compound  symmetry  system  functional  remark  CBM effective mass [m₀]
monoclinic SrGaNbO₅  C2/c  -  PBEsol  -  0.89
Al2BP2As  I-4m2  -  rSCAN  -  0.34
monoclinic CaMg₃B₁₆  Pm  -  PBEsol  doubtful: the gap is so narrow that the bands may be inverted  0.57
monoclinic PbGe₂Br₆  C2/m  ultrathin sheet, 2 layers thick  HISS  -  0.30
monoclinic Sn₂S₃Se  Cm  ultrathin sheet, 2 layers thick  PBEsol+D3  doubtful  0.36
monoclinic Li₂Ba₂ZrS₅  C2/m  -  PBEsol  -  0.49
monoclinic SnGeS₂Se₂  Cm  -  r²SCAN+SOC  doubtful: differences from other cells or methods may come from unequal k-meshes, smearings or other settings  0.41
tetragonal Be₂SeTe  I4̄2d  -  HSE03  doubtful  0.33
CaGa2SiN4  I-42m  -  HISS+SOC  -  0.27
orthorhombic Ca₈BiSbTe₄Br₂  C222  -  TM  -  0.33
orthorhombic RbBeF₃  P2₁2₁2₁  -  PBEsol  -  0.57
orthorhombic Ge₂STe  Pmc2₁  ultrathin sheet, 4 layers thick  SG4  doubtful: the result may have an error that comes from the set-up or the analysis  0.52
triclinic PdSe₆I₂  P1̄  ultrathin sheet, 3 layers thick  r²SCAN+D3(BJ)-ATM  -  2.36
RbLiPdF6  P312  -  BEEF-vdW  doubtful  6.92
CsHgFCl2  P21/m  -  optB88-vdW  -  0.53
orthorhombic Cu₂SiS₃  Imm2  -  HISS  -  0.41
Mg2CoAs2O8  P-1  -  PBEsol  doubtful  5.79
cubic Fr₂NaAsBr₆  Fm3̄m  -  r²SCAN+D3(BJ)+SOC  -  0.43
monoclinic CaLaGaS₄  P2₁/m  -  r2SCAN  -  0.56
monoclinic Bi₃SbSe₄Cl₄  Cm  -  r²SCAN+D3(BJ)  -  0.34
monoclinic CuGeO₃ (copper germanate)  C2/m  -  r²SCAN+D3(BJ)  not the ground state  1.74
Ga2TeS  P-3m1  sheet, 2 layers  r²SCAN+D3(BJ)  -  0.19
monoclinic WMo₄S₁₀  Cm  ultrathin sheet, 2 layers thick  r2SCAN  -  0.42
triclinic Cs₂SnPbSe₆  P1  -  PBEsol  -  0.49
monoclinic As₃PTe₆  Cm  -  r²SCAN+D3(BJ)  doubtful: the gap is so narrow that the bands may be inverted  0.08
orthorhombic SrZnOTe  Cmc2₁  -  PBEsol  -  0.19
Tl2Se5  C2/m  -  r2SCAN  -  0.18
hexagonal ZrSe₂ (zirconium diselenide)  P6₃mc  -  r²SCAN+D3(BJ)  -  0.60
monoclinic Hf₃Pt₂Se₁₀  C2/m  -  r²SCAN+D3(BJ)  -  0.53
tetragonal AgZn₂BO₄  I4̄2m  -  r2SCAN  -  0.30
monoclinic PbMn₂Br₆  C2/m  ultrathin sheet, 1L  r²SCAN+rVV10  doubtful: the k-points may have missed a band edge, or a crossing of bands  1.49
orthorhombic In₃Al₂PAs₄  Imm2  -  LDA  -  0.04